Calculated properties

crystal & space group & functional & net spin moment [Bohr magnetons per atom] \\
\hline
NaMnSi2O6 & C2/c & r²SCAN & 0.40 \\